Calculated properties

crystal  symmetry  system  theory  result
TlF2  C2/c  -  r2SCAN+rVV10  ρ 7.71 g/cm3; atomisation energy per atom 3.38 eV atom⁻¹
CrTeO3  Pnma, No. 62  -  r2SCAN+U  ρ 5.74 g/cm3; energy above the convex hull of competing phases 262 meV atom⁻¹
Cs2C(CN)  I4/mmm, No. 139  -  r2SCAN  atomic volume 30.8 Å3/atom
Na$_4$NiOF$_4$  R$\bar{3}$m, #166  -  r2SCAN+U  ρ 3.51 g/cm3; energy above the convex hull of competing phases 81 meV atom⁻¹
KAlSiO$_4$  R$\bar{3}$m, #166  -  a learned potential, which relaxed it where DFT didn't  equilibrium volume predicted by a machine-learned interatomic potential 14.52 Å3/atom; formation energy after relaxation with a machine-learned potential only -3.152 eV atom⁻¹; ML-potential energy above competing phases at the potential's own optimised structure 19 meV atom⁻¹
Ga$_2$S$_3$ (digallium trisulfide)  P6$_1$22, #178  -  HSEsol  magnetic moment per atom 0.00 μB per atom
CaZn$_2$Al$_2$  I4/mmm, #139  -  r2SCAN  heat of formation -0.34 eV atom⁻¹
NaCoN  P4$_2$/mmc, #131  -  r2SCAN  largest local moment 1.90 Bohr magnetons; saturation magnetisation μ_0M_s 0.00 T; lowest energy among non-FM spin configurations, referenced to FM -327 meV per magnetic atom
Cd6RhCl3  R-3c, No. 167  -  r2SCAN+rVV10  ρ 5.96 g/cm3; atomisation energy per atom 2.11 eV atom⁻¹; N(E$_F$) 0.085 per eV per atom
Ga$_2$Cr$_3$O$_8$  P1, #1  -  r2SCAN+U  largest local moment 2.27 Bohr magnetons; saturation magnetisation μ_0M_s 0.74 T; lowest energy among non-FM spin configurations, referenced to FM 2 meV per magnetic atom
CsCrF$_3$  P4/mmm, #123  -  r2SCAN+U  ρ 4.98 g/cm3; energy above the convex hull of competing phases 99 meV atom⁻¹
ZnNiS$_2$  Pc, #7  -  r2SCAN+rVV10  magnetic moment per atom 0.00 μB per atom
TiCo2Be  Fm-3m  -  PBEsol  atomic volume 10.5 Å3/atom
PbZr$_5$Te$_3$Se  P1, #1  spin polarization neglected  r2SCAN  heat of formation -0.88 eV atom⁻¹
Cs2P4S11  C2  -  r2SCAN+rVV10  ρ 2.75 g/cm3; energy above the convex hull of competing phases 15 meV atom⁻¹; atomisation energy per atom 3.49 eV atom⁻¹
Ba3CdS4  I-43m  -  PBE  heat of formation -1.63 eV atom⁻¹